Calculated properties

ordered Cd0.75Hg0.25S (space group Pm, No. 6); HSE06@PBE; computed band-gap energy: 1.7 eV